With r2SCAN+D3(BJ), we obtain for BiSb3Se3Te3 (Pm) (remark: doubtful: the gap is so narrow that the bands may be inverted) an electron effective mass of 0.14 m_0.